formula; theory; remark; formation energy when neutral (Sn-rich, with Ge from diamond-structure Ge) [eV]; formation energy when neutral (S-rich, with Ge from diamond-structure Ge) [eV]
Ge_Sn point defect in suspended monolayer 1T-SnS2; r²SCAN+rVV10; "a lower bound, as the guest's own compounds aren't counted; not checked against measurements"; 0.90; -0.48